Computed values

compound & symmetry & system & functional & calculated VBM–CBM gap [eV] \\
\hline
ZrPdAg & I4mm & - & PBEsol+DMFT & 0.00 \\
(1 0 0) Ta4In surface & C2/m & 13.5 Å thick film & MVS & 0.00 \\
MgCd2STeSe & C2/c & - & B1WC & 0.79 \\
(1 0 0) NbW4Mo surface & C2/m & 11.7 Å thick film & r2SCAN & 0.00 \\